Simulation summary

When LaCo2Ge (space group R-3m, rhombohedral) is calculated with LDA, the cell volume per atom is 16.8 A^3/atom. We ran revPBE on a bismuth dopant on a tellurium site (next to 2 Pt and 1 Zr) in a sheet of ZrPtSe2Te2 (25% Bi) and found that its N(E) within ~0.4 eV of EF is 0.287 states/eV per atom. When zeta′-Au5Sn is calculated with PBE (remark: doubtful), the N(E) within ~0.4 eV of EF is 0.257 states/eV per atom. When In2AlAs3 (11-20) (space group P3m1, trigonal) (4.3 Å film) is calculated with LDA, the calculated Eg^dir is 1.674 eV. When InP (110) (12.6 Å film) is calculated with PBE, the average distance from each atom to its closest neighbor is 2.558 Å, the geometric slab thickness excluding atomic radii is 11.00 Å and the minimum distance between any two atoms is 2.539 Å. We ran PET-OMAD-S (machine-learned potential) on V6HgGe (space group Pm-3, cubic) and found that its cell volume per atom is 13.8 A^3/atom. We ran PBE on ZnSiN2 (11-20) (space group R3m, rhombohedral) (7.6 Å film) and found that its ionization energy is 5.52 eV. We ran PBE on SnGeSi6O16 (space group C2/m, monoclinic) and found that its calculated E_gap is 3.13 eV. When Cd2PCl (11-20) (space group R3m, rhombohedral) (4.3 Å film) is calculated with r2SCAN+D4, the ionization energy is 5.86 eV. When Bi4P4TeS5 (space group P2/m, monoclinic) is calculated with r²SCAN (remark: doubtful: it includes the strain energy of another functional's geometry), the formation energy is 0.17 eV/atom. We ran LDA on NbVSn2O8 (space group Immm, orthorhombic) and found that its net spin moment is 0.16 μB per atom. We ran RPBE on CsHg2 (space group Fd-3m, cubic) (remark: doubtful) and found that its N(E) within ~0.4 eV of EF is 0.725 states/eV per atom. We ran PBE on the neutral silicon vacancy (next to 1 Co, 4 Ni and 4 Ti) in TiCoNi2Si2 (space group Pmc21, orthorhombic) (24-atom cell) and found that its N(E) within ~0.4 eV of EF is 0.805 states/eV per atom. We ran r2SCAN+rVV10 on a tellurium dopant on a sulfur site (site 3 of 3) in Sn2S3Se (space group P3m1, trigonal) (1 in 12) and found that its calculated maximum gap around the Fermi energy is 0.755 eV and its calculated E_LUMO − E_HOMO is 0.755 eV. We ran PBE+D3 on MgZnS2 (space group P-4m2, tetragonal) and found that its energy relative to the composition-weighted average of ZnS and MgS in their F-43m forms is 10.03 meV/atom. When HfTiO4 (100) (space group P-421m, tetragonal) (7.1 Å film) is calculated with PET-OMat-S (machine-learned potential), the surface energy γ is 0.95 J/m^2. When P substituting for Si (next to 2 C) in Si2CGe (space group Pmm2) (1 in 16) is calculated with GFN1-xTB (tight binding), the N(E) within ~0.4 eV of EF is 0.153 states/eV per atom. We ran EAM (force field) on FeCo2Pd (110) (space group P4mm, tetragonal) (5.6 Å film) and found that its surface energy γ is 1.84 J/m^2. When a 2D form of As2S3 is calculated with MACE-MPA-0 (machine-learned potential), the formation energy is -0.13 eV/atom. When P substituting for O (next to 2 Cd and 4 Mg) in Mg2CdO3 (space group C2/m) (5.56% P) is calculated with PBEsol, the a is 13.87 Å, the cell parameter along the b axis is 3.147 Å, the lattice parameter c is 6.344 Å, the mean dopant-site bond length (CN = 6) is 2.421 Å and the per-atom volume change ΔV/V0 is 4.992 %. When Na3Pb2 (110) (space group C2/m, monoclinic) (10.1 Å film) is calculated with PBE, the calculated E_gap is 0.00 eV. When B31 NiSi (001) (5.5 Å film) is calculated with PBEsol, the surface energy γ is 2.09 J/m^2. When Ti2Al2CN (space group Imm2, orthorhombic) is calculated with PET-MAD-S 1.6 (machine-learned potential), the K0 is 168 GPa. We ran PBEsol on L12 FeCu3 (space group Pm-3m) (remark: not the ground state) and found that its crystal density is 8.900 g/cc, its average distance from each atom to its closest neighbor is 2.533 Å, its a is 3.583 Å, its mean bond length at the Cu site for 12-fold coordination is 2.533 Å and its mean bond length at the Fe site for 12-fold coordination is 2.533 Å.